Calculated properties

We ran r²SCAN on AsRhTi (#189) and found that its absorption of a small sphere in water (400 to 700 nm) is 12 μm²/μm³ and its absorption of a small sphere in water (700 to 1350 nm) is 4.7 μm²/μm³.

When MgPd2Si2 (Fmmm) is calculated with r²SCAN, the interband ε2 (0.5 eV) is 34, the interband ε2 (0.75 eV) is 34, the interband ε2 (1 eV) is 33, the interband ε2 (1.25 eV) is 29, the interband ε2 (1.5 eV) is 26 and the interband ε2 (2 eV) is 24.

When NaMgFe(SO4)3 (R-3) is calculated with r2SCAN+U, the formation energy is -1.92 eV per atom.

When NbSn2Ti3 (#65) is calculated with r²SCAN, the field gradient Vzz (Nb) is -3.39 ×10²¹ V/m², the field gradient's asymmetry (Nb) is 0.95, the quadrupole coupling size (Nb) is 26.2 MHz, the highest NQR line (Nb) is 4.03 MHz, the field gradient Vzz (Sn) is 3.67 ×10²¹ V/m² and the field gradient's asymmetry (Sn) is 0.08.

We ran r²SCAN on Hf3Ir5 (#65) and found that its interband ε2 (3 eV) is 20 and its interband ε2 (5 eV) is 14.

When tetragonal BaC2 (I4/mmm) is calculated with r²SCAN, the electron density of states mass is 0.93 m_e, the effective density of conduction states at 300 K is 2.2e+19 per cm³, the distance to the next conduction band is 3.76 eV, the hole mass is 1.5 m_e, the hole density of states mass is 20 m_e and the effective density of valence states at 300 K is 2.3e+21 per cm³.

We ran r2SCAN shifted to the HSE06 gap+SOC on IrTe2Br (R3m) and found that its refractive index at 589 nm (across c) is 4.09 and its refractive index at 589 nm (along c) is 4.56.

We ran r²SCAN on Y4CuAg (P4/mmm) and found that its colour CIELAB (L*) is 76, its colour CIELAB (a*) is 1, its colour CIELAB (b*) is 4 and its colour CIELAB (C*) is 4.

When BaCr2Nb2O11 (#5) is calculated with r2SCAN+U, the nearest neighbours (Cr–O) is 1.63 Å, the nearest neighbours (Nb–O) is 1.84 Å and the nearest neighbours (Ba–O) is 2.77 Å.

When LaMgSn (#129) is calculated with r²SCAN, the permittivity at 633 nm (ε1) is 10 and the permittivity at 633 nm (ε2) is 23.

When C12H14CuO7P2 (C2/c) is calculated with HSE, the computed band gap is 3.75 eV.

We ran r2SCAN+rVV10 on PuRbTe2 (#166) and found that its mean electron effective mass is 9.60 electron masses.